Calculated properties

Neutral Va_{V} in VTaO₄ (space group C2/m) (supercell of 36 atoms) was studied in HSE06, where its theoretical widest band gap in the vicinity of the Fermi level equals 2.286 eV, its theoretical energy gap between occupied and unoccupied states equals 2.286 eV, its total spin magnetic moment of the cell equals 7 μ_B and its largest single-site spin moment (m_max) equals 1.593 μ_B. Cd_{In} (next to 2 As and 2 Sb) in In₃GaAs₃Sb (space group Pm) (1 in every 12 substituted) was studied in r2SCAN, where its ΔE_sub equals 0.7 eV. Neutral V_{Sb} in Ti₂SbS (space group R3m) (supercell of 52 atoms) was studied in r2SCAN, where its mean density of states in a window of roughly ±0.4 eV centred on EF equals 0.662 states/eV per atom. Y₈CoIr₃Pd₂ (space group Pm) was studied in HSE06, where its formation enthalpy equals -0.8 eV atom⁻¹. Ag₁₀Au₂AlSn₃ (space group Pmm2) (two solute atoms far from each other) was studied in LDA (remark: doubtful), where its mean density of states in a window of roughly ±0.4 eV centred on EF equals 0.286 states/eV per atom. Within PET-OMat-S (machine-learned potential), a La₂Ni(110) slab (space group C2/m) (10.5-Å-thick slab) is found to have a surface energy σ of 0.7 J m-2. Within PBEsol, neutral Nb_{V} in NbV₂ (space group Fd-3m) (supercell of 24 atoms) is found to have a mean density of states in a window of roughly ±0.4 eV centred on EF of 1.156 states/eV per atom. The (100) surface of Ti8In (space group I4/mmm) (17.7 Å film) was studied in PBEsol, where its WF equals 3.4 eV. Within rVV10, a freestanding sheet of Zr₂TaSnSe₈ (space group Pm) (1 ML) is found to have a formation enthalpy of -0.8 eV atom⁻¹. ordered Sn₀.₄Si₀.₆ (space group I-4m2) was studied in r2SCAN, where its formation enthalpy equals 0.2 eV atom⁻¹. Zr₄C₃P (space group R-3m) was studied in PBEsol, where its mean density of states in a window of roughly ±0.4 eV centred on EF equals 0.185 states/eV per atom. Within r2SCAN, neutral Co_{Ir} (site 1 of 3) in Mo₂Ir₃Co₃ (space group Pm) (32-atom supercell, referenced to the pure elements) is found to have a formation enthalpy of 0.8 eV.